First-principles data

| crystal | symmetry | system | method | remark | result |
|---|---|---|---|---|---|
| periclase (MgO) | - | beryllium substituting for magnesium, 1×10²⁰ cm⁻³ neutral defects, Be displaced from the lattice site after relaxation | r2SCAN + T-matrix and Boltzmann transport | this method missed its lab check | average phonon-defect scattering rate at 2 THz due to the mass difference only 0.034 ns⁻¹; average phonon-defect scattering rate at 3 THz due to the mass difference only 0.17 ns⁻¹; average phonon-defect scattering rate at 4 THz due to the mass difference only 0.53 ns⁻¹; average phonon-defect scattering rate at 6 THz due to the mass difference only 2.6 ns⁻¹; average phonon-defect scattering rate at 8 THz due to the mass difference only 9.8 ns⁻¹; average phonon-defect scattering rate at 12 THz due to the mass difference only 17 ns⁻¹ |
| clean 2×1-reconstructed Si(001) surface with one C atom at the nearest like surface site to which the reaction site is not bonded | - | reaction PH3(g) → PH2* + H* (dissociative adsorption) at the two atoms of one dimer (bare Si and bare Si), 2.36 nm² supercell | transition-state theory on RPBE//r2SCAN+rVV10 | r2SCAN+rVV10 missed its lab check on barriers | lg(r/s⁻¹) per free surface site, gas → TS, 1 Torr, 600 °C 2.5; lg(r/s⁻¹) per free surface site, gas → TS, 1 Torr, 800 °C 2.5; lg(r/s⁻¹) per free surface site, gas → TS, 1 Torr, 1000 °C 2.6; log10 of the rate coefficient in s⁻¹ for crossing the barrier out of the adsorbed state at 400 °C 8.3; log10 of the rate coefficient in s⁻¹ for crossing the barrier out of the adsorbed state at 600 °C 9.3; log10 of the rate coefficient in s⁻¹ for crossing the barrier out of the adsorbed state at 800 °C 9.9 |
| amorphous In-Ga-Zn oxide (In:Ga:Zn = 1:2:1) | - | O atom (neighbours Ga at 1.86 Å (which has 3 O), Ga at 1.89 Å (5 O), Zn at 1.93 Å (4 O); 2.48 Å from the defect) at an O vacancy (charge 0; the missing O was bonded to 2 Ga and 1 Zn; nearest metals Ga at 1.5 Å, Ga at 1.6 Å, Zn at 2.1 Å, Zn at 3.4 Å and Ga at 3.5 Å) | r2SCAN with a full core hole | such values missed their lab check; a learned potential made the glass | oxygen K-edge absorption threshold shift ΔE relative to the same atom in the absence of the defect -0.29 eV; O K-edge XAS spectral centroid relative to that of the same atom in the absence of the defect -0.02 eV |
| stack of amorphous HfO2 on monolayer WSe2 | - | interface-2 | HSE06+D3(BJ) | one small model of the interface; this method missed its lab check | valence band offset (VBM of monolayer WSe2 less that of amorphous HfO2) 2.28 eV; conduction band offset (CBM of amorphous HfO2 less that of monolayer WSe2) 1.52 eV |
| I atom transfer from adsorbed SiI₃OH to the Si-terminated Mo₃Si(110) surface, leaving SiI₂OH* | - | - | harmonic transition-state theory on rev-vdW-DF2 | this method missed its lab check on barriers; the barrier may be too low, as DFT didn't follow the whole path | log10 k_f(200 °C) in s⁻¹ 8.7; log10 k_f(300 °C) in s⁻¹ 9.4; log10 k_f(400 °C) in s⁻¹ 9.9; log10 of the reverse rate coefficient in s⁻¹ per surface site at 300 °C, for unit coverages of the reacting species 4.2; log10 of the probability of reaction per surface impingement from the gas at 300 °C 0.0 |
| VSi2 | P6222 | jump of one host Si atom into a neighboring Si vacancy, 2.56 Å jump with fractional vector 0.33, 0.65, 0 | RPBE + a wind-force scattering model | the same calculation in r2SCAN missed its lab check; the calculated sign isn't robust; its sign is often wrong in transition metals | electromigration wind-force coefficient K, Z*_wind × ρ, with j parallel to the jump vector (negative = force in the direction of electron flow) -12 μΩ cm |
| the reaction CH2C(O)CHCHCHC* + O* → CH2C(O)CCHCHC* + OH* on Rh(211) | - | - | harmonic transition-state theory on optB88-vdW//rev-vdW-DF2 | the same calculation in rev-vdW-DF2 missed its lab check on barriers | log10 k_fwd (s⁻¹ per site, unit coverages) at 200 °C 1.8; log10 k_fwd (s⁻¹ per site, unit coverages) at 300 °C 3.8; log10 k_fwd (s⁻¹ per site, unit coverages) at 400 °C 5.1; log10 of the reverse rate coefficient in s⁻¹ per surface site at 300 °C, for unit coverages of the reacting species 0.4 |
| Al₂O₃ | R3̄c, no. 167 | corundum lattice, stretched along [101̄0] with full lateral and shear relaxation | DFT (r2SCAN) | - | length of the most stretched Al–O bond at 10% tensile strain 2.189 Å; length of the most stretched Al–O bond at 10.8% tensile strain 2.242 Å; length of the most stretched Al–O bond at 12.5% tensile strain 2.355 Å |
| an extra Al atom in amorphous silicon oxycarbide with 9% C and no H | - | charge +1, Fermi level at mid-gap, mean over cells' lowest sites | HSE06 on r2SCAN geometries | not checked against measurements; the glass is a bond-switching model; the glass settled further in some cells | solution energy relative to an isolated Al atom -3.06 eV |
| bare CoSi2(111), ending in a Si-Co-Si trilayer | - | Cl atom (bonded to Si and Co of the surface; one of 2 alike) of reacted Cl2 (split into 2 × Cl (on Co and Si)), coverage 0.91 per nm² | PBEsol ΔSCF on r2SCAN+rVV10 geometries | its lab check passed, but had no case like this; other products may be lower | Cl 2p3/2 binding energy (referenced to the Fermi level, calibrated to one measured line) 198.81 eV |
| gas-phase dissociative ionization e⁻ + N2 → N⁺ + N + 2 e⁻ | - | parent molecule: nitrogen | B2GP-PLYP-D3(BJ)//ωB97X-D3(BJ) | this method's mean absolute error is over its lab check's limit | thermodynamic energy threshold E_thr at 0 K 24.12 eV |
| a Si dangling bond (backed by three Si) with P in place of the Si near the interface of HfO2 on Si(001) | - | 0.7 Å into the Si from interface 2, the lower (001) face of Si against HfO2 | HISS | one site in one model; not checked against measurements | passivation reaction energy (negative if exothermic) exchanging atoms with black P and Si (Fermi level at mid-gap of Si) -1.29 eV |
| isolated system of one neutral germanium atom and one neutral krypton atom | - | lowest electronic state found, relative to the separated-atom limit | scalar-relativistic r2SCAN | not checked against measurements | potential energy of interaction with the atoms 0.25 Å apart 11649.1 eV; potential energy of interaction with the atoms 0.3 Å apart 7512.4 eV; potential energy of interaction with the atoms 0.35 Å apart 5019.8 eV; potential energy of interaction with the atoms 0.4 Å apart 3512.0 eV; potential energy of interaction with the atoms 0.45 Å apart 2508.3 eV; potential energy of interaction with the atoms 0.5 Å apart 1833.7 eV |
| cubic In₂O₃ (Ia-3) doped with 1.9×10²¹ cm⁻³ Sn (6.25% of the In sites) | - | dopants: neutral and periodic, site neighbors: 6 O, lattice: undoped r2SCAN, site symmetry: -3, SOC: off | HSE06 on r2SCAN geometries | not checked against measurements; another form is close in energy, and other methods may prefer it | Fermi velocity relative to that of the undoped band, corrected for supercell zone folding 1.03; Bloch character of the unfolded band at the Fermi energy 98 %; Sn character of the band at the Fermi surface 4.8 %; projected weight of the undoped band on the atom to be replaced, at the Fermi surface 3.4 % |
| single Ru adatom on the W(110) surface whose outermost layer is one-quarter In | - | - | transition-state theory on PBEsol with r2SCAN+rVV10's prefactor | not checked against measurements; the added element's arrangement is assumed; the prefactor is assumed, and may be tenfold off | rate per path of the adatom exchange mechanism with a surface-layer atom at 25 °C 1.1e-23 s⁻¹; rate per path of the adatom exchange mechanism with a surface-layer atom at 100 °C 1.4e-16 s⁻¹; rate per path of the adatom exchange mechanism with a surface-layer atom at 250 °C 1.8e-08 s⁻¹; rate per path of the adatom exchange mechanism with a surface-layer atom at 400 °C 0.00055 s⁻¹ |
| HNMe2 adsorbed on hydroxylated wurtzite ZnO(10-10), with 3.0 terminal OH, 3.0 bridging OH and 3.0 H2O per nm² | - | 0.75 intact molecules per nm² | r2SCAN+rVV10 | - | distortion energy of the surface on adsorption 0.69 eV; adsorbate contribution to the deformation energy 0.03 eV; adsorbate-surface interaction energy relative to the deformed fragments -1.51 eV; nonlocal correlation contribution to the adsorption energy (dispersion) -0.28 eV |
| B substituting for Si at the coincidence interface of tetragonal MoSi2(110) with Si-terminated 3C-SiC(111) | - | one solute atom per 0.71 nm², matched at 4:9 surface cells, rotated by 0.1°, SiC strained by -2% and -2.3% | DFT (r2SCAN) | not checked against measurements; an idealized interface, with no sites tried inside the SiC; the solute relaxes over 1 Å off that site | E_seg,min (from a substitutional site in bulk MoSi₂, negative if bound) -0.56 eV |
| hexagonal ZnO (P63mc) with Al substituting for 6.25% of the Zn atoms (2.6×10²¹ cm⁻³) | - | periodic neutral impurities, r2SCAN lattice of the undoped host, spin-orbit coupling neglected | LAK on r2SCAN geometries | not checked against measurements | root-mean-square matrix element for electron scattering by dopants, multiplied by the cell volume, at wavevector transfer 0.60 Å⁻¹ and 1.05 eV from the band edge 16 eV Å³ |
| free-standing 1T-PtSe₂ monolayer with Br at the Se site | - | - | hybrid DFT (HSE06) | - | most positive thermodynamically stable charge 1 e; q_min (stable charge states) -1 e |
| acetone adsorbed on Si0.5Ge0.5(100)-(2×1), with one H on each dimer atom | - | coverage 0.82 per nm², reacted: C3H7O (with H from the surface, on Si) | r2SCAN+rVV10 | not checked against measurements; one random arrangement of the alloy; other products may be lower | energy change on reactive adsorption of the gas-phase molecule (negative if exothermic) -1.78 eV |
| gaseous GeH(OMe)2 | - | name: hydridodimethoxogermanium | binary-encounter-Bethe (BEB) theory on Hartree-Fock orbitals with an ωB97M-V threshold | not checked against measurements | Maxwellian electron-impact ionization rate coefficient at T_e = 2 eV 3e-16 m³/s; Maxwellian electron-impact ionization rate coefficient at T_e = 3 eV 2.2e-15 m³/s; Maxwellian electron-impact ionization rate coefficient at T_e = 5 eV 1.4e-14 m³/s; Maxwellian electron-impact ionization rate coefficient at T_e = 10 eV 7.5e-14 m³/s |
| zinc-blende AlP | F-43m | W on Al's site | DFT (r2SCAN) | - | distance between W and its nearest neighbor P in the +2 charge state 2.35 Å; tungsten displacement from the lattice site in the +2 charge state 0.04 Å; distance between W and its nearest neighbor P in the +1 charge state 2.38 Å; tungsten displacement from the lattice site in the +1 charge state 0.04 Å |
| wurtzite AlN with Gd on 16.7% of the cation sites | - | (0001) film at -2% biaxial strain, one quasi-random Al40Gd8N48 cell, uniform polarization reversal through the layered hexagonal structure | DFT (LDA) | not checked against measurements | barrier height for polarization switching 536.7 meV per formula unit; total energy change on polarization reversal with the dopant configuration frozen 8.6 meV per formula unit |
| reaction CCCC* → 2 C2* on Al-terminated γ-TiAl(110) | - | - | RPBE//rev-vdW-DF2 | not checked against measurements | reaction energy with each species adsorbed separately 0.25 eV |
| the gas-phase reaction TaO(NMe2)3 → Ta(O)H(NMe2)2 + MeN=CH2 | - | - | transition-state theory on PBE0-D3(BJ) | not checked against measurements | log10 k∞ (s⁻¹) at 200 °C -9.3; log10 k∞ (s⁻¹) at 300 °C -5.3; log10 k∞ (s⁻¹) at 400 °C -2.5 |
| hawleyite (CdS) | - | copper in an interstitial position | DD-RSH-CAM | a lower state may be missing; this method missed its lab check on levels | zero-phonon energy for electron capture at a centre of charge +2 2.16 eV; E_rel (e⁻ capture at q = +2) 0.53 eV; average vibrational quantum for electron capture by a centre of charge +2 26 meV; lower-bound estimate of the Huang–Rhys parameter S for electron trapping in charge state +2 20.4; configuration-coordinate crossing-point barrier for electron capture by the +2 charge state 1.26 eV; free-to-bound emission peak (radiative electron capture, initial q = +2) 1.63 eV |
| reaction Mo((CH3)3CNH)((CH3)3CN)(NH)* → Mo((CH3)3CN)2(NH)* + H* on Mo/N-terminated β-Mo2N(001) | - | - | rev-vdW-DF2 | this method puts whole depositions too far uphill | reaction energy with each species adsorbed separately -0.29 eV |
| β-Si₃N₄ | P6₃/m, no. 176 | boron–carbon complex (B_Si–C_N), charge +1, spin 1/2, on the N site with 3 Si at a mean 1.73 Å, about C1 symmetry, nucleus: B with 3 N at 1.47 to 1.50 Å, part of the defect, 2.72 Å from the atom with the most spin | hybrid DFT (HSE06) | - | ¹¹B quadrupolar coupling constant C_Q 3.40 MHz; η_EFG 0.07; Voronoi spin population of the atom 0.011 electrons; p-orbital spin population in the atom's PAW sphere -0.003 electrons |
| InGaZnO₄ quenched into the amorphous state at 3 K ps⁻¹ | - | Ga atom (bonded to 4 O at 1.82 to 1.86 Å), non-defective cell, melt-quench realization 3 | LAK on r2SCAN geometries | such values missed their lab check; a learned potential made the glass | ⁷¹Ga quadrupole coupling constant (C_Q) 11.7 MHz |
| gaseous SeH(NEtMe) | - | name: (ethylmethylamido)hydridoselenium | ωB97M-V//ωB97X-D3(BJ) | - | Se(4p) character of the attached electron's orbital after anion fragmentation 94 %; root-mean-square (RMS) radius of the attached electron's orbital in the fragmented anion 1.7 Å |
| H-terminated Si(111) (one H per top Si atom) with 3.5 H per nm² additionally adsorbed | - | reaction 1/2 H2(g) → H(surface), 1.15 nm² supercell | r2SCAN+rVV10 | this method missed its lab check on metals; a rebuilt layer, which a real surface needn't reach | average reaction energy from zero to this coverage 0.26 eV; interval-averaged reaction energy (coverage from 1.7/nm² to the current coverage) 0.22 eV |
| cubic diamond (C) | - | carbon self-interstitial, charge -1, spin 1/2, about C2v symmetry, nucleus: C with 4 C at 1.49 to 1.56 Å, 2.21 Å from the atom with the most spin, mean of 4 alike | PBEsol on HSE06 geometries | - | isotropic HFCC for ¹³C 32.0 MHz; dipolar ¹³C hyperfine coupling constant T (A∥ = a_iso + 2T) 2.78 MHz; Voronoi spin population of the atom 0.026 electrons |